crystal & space group & functional & remark & mixing energy relative to CaZrSi$_{2}$O$_{7}$ and CaZrGe$_{2}$O$_{7}$ in the C2 structure [meV per atom] \\
\hline
CaZrSiGeO$_{7}$ & P1 & LDA & doubtful: it includes the strain energy of another functional's geometry & 1.196 \\